Computed values

Formula	Space group	System	Method	Workfunction [eV]
Hf4CN3	P-3m1	(10-10) face, film thickness 5.5 Å	DFT-r2SCAN	3.71
MgPt2In	-	(100)-oriented film, thickness ≈ 8 Å, indexed as {110} in the underlying tetragonal cell, Al substituted for the outermost In	DFT-r2SCAN	4.36
BaIr2Sn2	I4/mmm	(100) surface, 4.4 Å film	optB88-vdW	3.52
Pt2PdCu3	P4/mmm	(110) face, film thickness 5.8 Å	DFT-r2SCAN	5.15